DFT-PBEsol predicts that Bi at the Te position in K3NbSe2Te2 (Fmm2) (1 in 8) has a net spin moment of the cell of 1 μB and a largest spin moment on one atom of 0.297 μB.
DFT-r2SCAN predicts that the FeIrB(1 0 0) surface (Fdd2) (8.4 Å film) has a density of states within about 0.2 eV of the Fermi level of 0.520 states/eV per atom, a spin polarisation near the Fermi level of -30.94 % and a largest spin moment on one atom of 3.129 μB.
PET-OMAD-S (machine-learned potential) gives a neutral Ba monovacancy (6-fold site) in Ba2AuCu (Amm2) (24-atom cell, from the pure elements) a defect formation energy of 1.5 eV.
DFT-r2SCAN gives the CsTl4I5(0 0 1) surface (Immm) (12.5 Å film) a surface energy of 0.2 J/m2.
r2SCAN+SOC predicts that the RuSn2(1 0 0) surface (I4/mcm) (15.9 Å film) has a surface energy of 1.1 J/m2.
r2SCAN+SOC gives the V9Mo2(1 1 0) surface (C2/m) (4.0 Å film) a work function of 4.0 eV.
MS0 predicts that a neutral Ga monovacancy in AgGa2Al5 (C2/m) (32-atom cell, from the pure elements) (remark: doubtful: it includes the strain energy of another functional's geometry) has a defect formation energy of 0.6 eV.
DFT-PBEsol gives TiCoSi (C2/m) a density of states within about 0.4 eV of the Fermi level of 0.697 states/eV per atom.
r2SCAN+rVV10 predicts that TiNb2Cu (P4mm) has a density of states within about 0.2 eV of the Fermi level of 0.892 states/eV per atom and a mean Fermi velocity of 3.602 10⁵ m/s.
DFT-HSE06 gives the Cd3Hg2S4Se(1 0 0) surface (I-4m2) (6.3 Å film) a surface energy of 0.3 J/m2.
DFT-PBEsol predicts that the KSnH(1 0 0) surface (Ama2) (14.0 Å film) has an ionization energy of 2.9 eV.
DFT-PBEsol predicts that CaMg3Hg4As4 (P1) has a density of states within about 0.4 eV of the Fermi level of 0.113 states/eV per atom.
DFT-PBEsol gives MgAg6Al (P4/mmm) a density of states within about 0.4 eV of the Fermi level of 0.281 states/eV per atom.
BLYP predicts that monoclinic lanthanum tantalate has a calculated widest gap near the Fermi level of 3.459 eV and a calculated gap between filled and empty levels of 3.459 eV.
DFT (LDA) predicts that Na3AuIn2 (Fd-3m) has a density of states within about 0.4 eV of the Fermi level of 0.340 states/eV per atom.
B1WC gives CuZrI6 (C2) a calculated widest gap near the Fermi level of 1.426 eV, a calculated gap between filled and empty levels of 1.035 eV and a largest spin moment on one atom of 0.326 μB.
DFT-PBEsol gives the TaRh3(0001) surface (P63/mmc) (11.0 Å film) a work function of 5.0 eV.
BLYP predicts that the (010) surface of Co3Cu4 (Imm2) (8.9 Å film) has a work function of 4.2 eV.
DFT-HSE06 predicts that the HgZnTe2(1 1 0) surface (I-42d) (6.7 Å film) has a calculated smallest direct gap of 1.943 eV.
DFT-HSE06 predicts that RuNi2Pt2Pd (I-4m2) has a spin polarisation near the Fermi level of -20.67 % and a largest spin moment on one atom of 1.867 μB.
PET-OMat-S (machine-learned potential) predicts that a neutral Cu vacancy in RuCo2Cu (I-4m2) (36-atom cell, from the pure elements) has a defect formation energy of 1.5 eV.
DFT-PBEsol gives a neutral N vacancy in InAl2NAs2 (I-4m2) (30-atom cell, from the pure elements) a defect formation energy of 2.2 eV.
PBEsol+DMFT gives Ti17PbO18 (R3m) a largest lasting moment of a d shell in the paramagnet of 0.082 μB and a largest instantaneous moment of a d shell of 1.502 μB.
DFT-PBEsol predicts that a two-dimensional (2D) nanosheet of SnGe5S6 has an energy of formation of -0.2 eV/atom.
PBEsol+DMFT gives a (100) film of ScFeSi (about 10 Å thick (on the ordered crystal's own axes)) a largest lasting moment of a d shell in the paramagnet of 1.209 μB, a largest instantaneous moment of a d shell of 1.980 μB and a mass enhancement of the quasiparticles of 1.655.
vdW-DF2 gives a neutral Mn monovacancy in Rb2MnCl5Br (I4mm) (36-atom cell) a net spin moment of the cell of 9 μB and a largest spin moment on one atom of 2.984 μB.
PET-MAD-S 1.6 (machine-learned potential) predicts that Ge substituting for Ga in LaRu2Ga3 (P6/mmm) (1 in 18) has a substitution energy of 0.1 eV.
DFT-r2SCAN gives CaPdO3 (P6322) a lattice constant a of 5.437 Å and a lattice constant c of 5.322 Å.
r2SCAN+D3(BJ)-ATM predicts that a neutral Mg monovacancy in MgCdZn2O4 (Pmm2) (32-atom cell) has a net spin moment of the cell of 2 μB and a largest spin moment on one atom of 0.381 μB.
DFT-r2SCAN predicts that a neutral Te-on-Ge antisite in PtGeTe (Pca21) (24-atom cell) has a mean outward shift of the defect site's first shell of neighbours of 0.107 Å and a largest shift of a host atom of 0.194 Å.
DFT-HSE06 predicts that Be4SiC3N8 (C2) has a volume of 7 Å³/atom.
DFT-PBEsol gives PtCu2Al2 (P3m1) an energy of formation of -0.5 eV/atom.